First-principles data

NbSnTe₄ (space group P3m1, No. 156) by DFT-LDA -> theoretical band gap 0.00 eV
ZrVC2 (space group P4/mmm), +1.5% biaxial strain in the (001) plane by GGA-PBE -> theoretical band gap 0.00 eV